Simulation summary

Br [Cmce] by TASK => theoretical bandgap 1.9 eV